Simulation summary

PBEsol ΔSCF on r2SCAN+rVV10 geometries predicts that an N atom (bonded to 2 C, and to Si of the surface) of intact adsorbed 1,2,4-triazole on surface of dried amorphous SiO₂, with exposed Si atoms under strain and 1.4 free OH per square nanometre (adsorbed at a surface density of 0.69 × 10¹⁴ per cm²) (remark: not checked against measurements; one small patch, and a learned potential made the glass; the surface is metastable, as it has a lower form) has a core-level N 1s binding-energy shift (relative to N bonded to 2 C in gaseous triazole) of 2.29 eV.